Computed values

We ran r2SCAN+rVV10 with HSE06 band edges on stannite-type silver zinc tin sulfide (110) deposited on monoclinic tantalum oxynitride (111) and found that its valence offset (film less substrate) is 1.01 eV and its conduction offset (film less substrate) is -0.740 eV.